{"formula": "wurtzite AlN", "sg": "P63mc", "case": "C on N's site next to C on N's site, charge +1, spin 1/2, about Cs symmetry, nucleus: Al with 3 N at 1.87 to 1.90 Å and 1 C at 2.04 Å, 2.04 Å from the atom with the most spin, mean of 2 alike", "xc": "DFT-HSE06", "remark": "this charge is never the stable one", "quadrupole coupling eQVzz/h of ²⁷Al [MHz]": 7.13, "field-gradient asymmetry η": 0.54, "net spin on the atom (in its Voronoi cell) [electrons]": 0.050, "net s spin on the atom (in its PAW sphere) [electrons]": 0.008, "net p spin on the atom (in its PAW sphere) [electrons]": 0.022, "net d spin on the atom (in its PAW sphere) [electrons]": 0.007}